{"formula": "CdNaPSe₄", "sg": "I4̄", "xc": "r2SCAN+rVV10", "mean Bader basin volume (Na) [Å³]": 10.3, "mean Bader basin volume (Cd) [Å³]": 21.9, "mean Bader basin volume (P) [Å³]": 15.5, "mean Bader basin volume (Se) [Å³]": 38.6}
{"formula": "Rh₂ZrY", "sg": "P4/mmm", "xc": "DFT (r2SCAN)", "field gradient Vzz (Rh) [×10²¹ V/m²]": -0.57, "field gradient's asymmetry (Rh)": 0.00}
{"formula": "C₁₅H₁₆N₂O₆", "sg": "P2₁", "xc": "r2SCAN+rVV10", "distance to the next valence band [eV]": 0.00}
{"formula": "SnAgTm", "sg": "P6̄2m", "xc": "DFT (r2SCAN)", "energy of formation [eV/atom]": -0.60}
{"formula": "Au₄Pd₂Mn₃", "sg": "P1̄", "xc": "DFT (r2SCAN)", "mean Bader charge (Mn) [e]": 0.97, "mean Bader charge (Pd) [e]": -0.37, "mean Bader charge (Au) [e]": -0.54}
{"formula": "Ca3Zn3In8", "sg": "Immm", "xc": "DFT (r2SCAN)", "permittivity at 633 nm (ε1)": -11, "permittivity at 633 nm (ε2)": 29}
{"formula": "TaFe₂Te₃", "sg": "P2₁/m", "xc": "r2SCAN+rVV10", "log moment slope with log volume": 0.38, "hydrostatic bulk modulus [GPa]": 28.1}
{"formula": "Fe₃CrMo₂", "sg": "R3̄m", "xc": "DFT (r2SCAN)", "plasma frequency [eV]": 2.08, "rms Fermi velocity [×10⁵ m/s]": 1.28, "resistivity times mean free path [×10⁻¹⁶ Ω m²]": 16.2, "lowest plasma frequency [eV]": 1.76, "highest plasma frequency [eV]": 2.22, "resistivity times mean free path along best axis [×10⁻¹⁶ Ω m²]": 14.5}
{"formula": "Ho₂LaCs₃Se₆", "sg": "C2/m", "xc": "r2SCAN+rVV10", "distance to the next valence band [eV]": 0.00}
{"formula": "Zn₃NiY₃Ge₂", "sg": "P6̄2m", "xc": "DFT (r2SCAN)", "interband ε2 (0.5 eV)": 23, "interband ε2 (0.75 eV)": 26, "interband ε2 (1 eV)": 26, "interband ε2 (1.25 eV)": 23, "interband ε2 (1.5 eV)": 22, "interband ε2 (2 eV)": 19}
{"formula": "Gd(C₂O₄)Cl·3H₂O", "sg": "P2₁/c", "xc": "r2SCAN+rVV10", "hole mass (along b) [m_e]": 4.9, "hole mass (at 12° from c) [m_e]": 16}
{"formula": "CrMoWV", "sg": "F4̄3m", "xc": "DFT (r2SCAN)", "energy of formation [eV/atom]": 0.01}